corundum (aluminium oxide), C(Al)–Zn(Al) complex, charge +3, spin 3/2, about C3 symmetry, nucleus: O with 4 Al at 1.87 to 2.00 Å, 2.28 Å from the atom with the most spin, mean of 3 alike
functional: r2SCAN on HSE06 geometries
remark: a state with opposed spins is lower; the ground state is unsure
¹⁷O CQ: 3.22 MHz
N↑ − N↓ in the atom's Voronoi cell: 0.168 electrons

hexagonal AlTa2C (P63/mmc, hexagonal), one B atom captured by the C monovacancy, B at a site neighboring 6 Ta
functional: DFT (r2SCAN)
remark: rough, from a coarse k-mesh
relaxation volume ΔV_rel: 1.0 Å3

Al(CH2CHCH2)I(a) → Al(CH2CHCH2)(a) + I(a) on the Al-terminated (100) face of NiAl
functional: RPBE//rev-vdW-DF2
remark: this method puts whole depositions too far uphill
reaction energy relative to isolated adsorbed species, without coadsorbate interactions: -0.24 eV

InGaZnO4 (amorphous, low density, 5.53 g/cm³), In atom (bonded to 6 O; 2.71 Å from the defect) at interstitial H (charge +1; as a hydroxyl; nearest metals In at 2.7 Å, In at 2.8 Å, In at 3.0 Å, Ga at 3.2 Å and Ga at 3.3 Å)
functional: DFT (r2SCAN)
remark: such values missed their lab check, which had only other elements; a learned potential made the glass; includes a lasting rearrangement of the glass; the sign means little, as η is near 1
QCC C_Q for In-115: -201 MHz
quadrupolar asymmetry parameter ηQ: 0.97

Pd5 cluster on Ir(111), lowest-lying isomer found, unreacted with the support
functional: RPBE
remark: the same calculation in r2SCAN+rVV10 missed its lab check; this method wrongly makes the bulk metal magnetic
energy per atom relative to the bulk metal: 0.00 eV

MFM capacitor at V = 0 (film: Pca21 Hf0.5Zr0.5O2 (001), both electrodes: TaN (111) with Ta termination), 8 cation planes thick, ordered alloy, rock-salt TaN strained to fit the film, abrupt single-domain model, polarization counted from cubic fluorite, with 1/2 O removed and 1/2 N added for each outermost cation at its top interface, polarized away from the top interface
functional: HSE06 band edges on the r2SCAN+rVV10 line-up
remark: this method missed its lab check; an electrode reconstructed
electron Schottky barrier height with polarization pointing away from the interface: 1.78 eV
Φn (P pointing toward the interface): 2.27 eV
hole Schottky barrier height with polarization pointing away from the interface: 4.00 eV
hole barrier Φh at the interface with positive bound polarization charge: 3.51 eV

lanthanum-doped HfO2 in the polar Pca2_1 phase, La on 6.25% of cation sites with compensating V_O on 1.56% of O sites, (111) film with εxx = εyy = 0% in the film plane, one Hf30La2O63 SQS supercell, homogeneous reversal, former spacer layers carrying the polarization afterwards and former polar layers acting as spacers
functional: DFT (r2SCAN)
remark: not checked against measurements; another path to the same state is lower
ferroelectric switching barrier: 65.7 meV per formula unit

the aqueous oxidation of the Si-Si bond of SiF3-SiH(SiH3)2 (a cluster model of silicon) by H2O2, 3 further explicit waters, etchant at 1 mol/L, multistep oxidation
functional: ωB97M-V/C-PCM//B3LYP-D4
remark: this method missed its lab check
reactant-complex free energy at 25 °C, referenced to the free reactants: 28.4 kJ mol⁻¹
relative Gibbs energy of TS1 (Si-O bond forming and H transfer, 25 °C, separated reactants taken as zero): 39.1 kJ mol⁻¹
G_rel of the intermediate (adduct, 25 °C, separated reactants as reference): 43.6 kJ mol⁻¹
second transition-state free energy at 25 °C for silicon–oxygen bond formation with hydrogen transfer and cleavage of the Si–Si and O–O bonds, referenced to infinitely separated reactants: 71.1 kJ mol⁻¹
ΔG(separated reactants → product complex) at 25 °C: -492.8 kJ mol⁻¹

bare hexagonal La2O3(0001), F atom (bonded to Mo, and to 2 La of the surface; one of 2 alike) of intact adsorbed MoF6, coverage 0.83 per nm²
functional: r2SCAN on r2SCAN+rVV10 geometries
remark: partly dissociated, with a bond stretched by over 18%; at best metastable, as a reacted form is lower; a bond of the surface opens; a little less sure, as it converged slowly
Bader charge on core-ionised F, counting the hole's positive charge: -0.04 e
core-hole-induced increase in the adsorbate's Bader electron count (overestimates CT): 0.18

a-SiO2 (4.1 OH/nm²), reaction (O)2Si(OEt)2* + H2O → (O)2Si(OH)(OEt)* + EtOH (co-reactant's ligand exchange; following O-H* + Si(OEt)4 → O-Si(OEt)3* + EtOH and then O-H* + O-Si(OEt)3* → (O)2Si(OEt)2* + EtOH; the grafted Si is bonded to two O of the surface), A_cell = 1.45 nm²
functional: RPBE//r2SCAN+rVV10
remark: not checked against measurements; one patch of a glass that a learned potential made
binding energy of the reactant to the surface (negative if bound): -0.18 eV
energy of the separated products relative to the separated reactants: 0.01 eV
reaction energy from separated reactants to separated products at the most favorable site found: -0.19 eV
energy of reaction with all products still adsorbed, relative to the isolated reactants: -0.22 eV
energy required to desorb the gaseous product: 0.23 eV

solid Mg(C2H12B2N)2(thf) (C2H12B2N has SMILES [BH3-][N+]([BH3-])(C)C), molecular crystal, space group Cc, 2 formula units per primitive cell
functional: rev-vdW-DF2
lowest zone-center optical phonon frequency: 33 1/cm

one Ar atom on free-standing graphene with a trivacancy
functional: transition-state theory on r2SCAN+rVV10
remark: not checked against measurements; assumes that the spin changes freely; rough, by a factor of ten or more; no tunnelling
base-10 logarithm of the membrane-crossing rate per opening in s⁻¹ from the gas phase at 1 bar and 25 °C: -74.5
base-10 logarithm of the per-pore translocation prefactor in s⁻¹ from the gas phase at 1 bar and 25 °C: 5.1
base-10 logarithm of the membrane-crossing rate per opening in s⁻¹ from the gas phase at 1 bar and 400 °C: -29.9
base-10 logarithm of the per-pore translocation prefactor in s⁻¹ from the gas phase at 1 bar and 400 °C: 5.4